DFT results

We ran r2SCAN+rVV10 on the reaction Si-O + HCl → Si-Cl + H-O of one molecule with one Si-O bond in H-containing amorphous SiOCN (11 at.% H, simulated as Si$_{40}$O$_{40}$N$_{18}$C$_{10}$H$_{14}$) (in the reactant complex for cleavage of one typical Si–O bond (length 1.6 Å, Si–O–Si angle 142°, Si center bound to 4 O, departing O to 2 Si)) (remark: the glass is a bond-switching model) and found that its distance of the departing oxygen atom from the attacked silicon atom is 1.62 Å, its interatomic distance from the attacked Si center to the Cl of the reacting molecule is 4.09 Å, its interatomic distance between the reacting molecule's Cl and the migrating H is 1.30 Å and its r(leaving O···transferred H) is 1.75 Å. We ran r2SCAN+rVV10 on the reaction Si-O + NH3 → Si-NH2 + H-O of one molecule with one Si-O bond in TiSi$_{2}$O$_{6}$ with an amorphous structure (single reactive Si–O bond (1.66 Å, chosen for low TS energy), attacked Si coordinated to 4 O, leaving O coordinated to 1 Si and 1 Ti, making 142° with the bond, molecule sitting beside it before reacting) (remark: a learned potential made the glass; other bonds change too) and found that its distance of the departing oxygen atom from the attacked silicon atom is 1.88 Å, its interatomic distance from the attacked Si center to the N of the reacting molecule is 1.88 Å, its interatomic distance between the reacting molecule's N and the migrating H is 1.03 Å and its r(leaving O···transferred H) is 2.07 Å. We ran r2SCAN+rVV10 on the reaction Si-O + H2S → Si-SH + H-O of one molecule with one Si-O bond in phosphosilicate glass with one P to eight Si (modelled as Si32P4O74) (at one 1.62 Å bond picked as typical, with the attacked Si bonded to 4 O, and the leaving O to 2 Si at an angle of 148° to the bond, in the product) (remark: the glass is a bond-switching model) and found that its distance of the departing oxygen atom from the attacked silicon atom is 3.01 Å, its interatomic distance from the attacked Si center to the S of the reacting molecule is 2.12 Å, its interatomic distance between the reacting molecule's S and the migrating H is 2.81 Å and its r(leaving O···transferred H) is 0.97 Å. We ran r2SCAN+rVV10 on the reaction Si-O + NH3 → Si-NH2 + H-O of one molecule with one Si-O bond in La$_{2}$Si$_{2}$O$_{7}$ with an amorphous structure (at one 1.64 Å bond picked for a low product, with the attacked Si bonded to 4 O, and the leaving O to 1 Si and 2 La at angles of 86° and 165° to the bond, in the product) (remark: a learned potential made the glass; other bonds change too) and found that its distance of the departing oxygen atom from the attacked silicon atom is 3.76 Å, its interatomic distance from the attacked Si center to the N of the reacting molecule is 1.76 Å, its interatomic distance between the reacting molecule's N and the migrating H is 3.57 Å and its r(leaving O···transferred H) is 0.98 Å. We ran r2SCAN+rVV10 on the reaction Si-O + NH3 → Si-NH2 + H-O of one molecule with one Si-O bond in low-density a-SiO$_{2}$ (post-reaction structure for one scissile bond (1.63 Å, chosen for a low TS), attacked Si center bound to 4 O, leaving-group O to 2 Si at 125° to the scissile bond) (remark: the glass is a bond-switching model) and found that its distance of the departing oxygen atom from the attacked silicon atom is 3.04 Å, its interatomic distance from the attacked Si center to the N of the reacting molecule is 1.72 Å, its interatomic distance between the reacting molecule's N and the migrating H is 1.59 Å and its r(leaving O···transferred H) is 1.00 Å.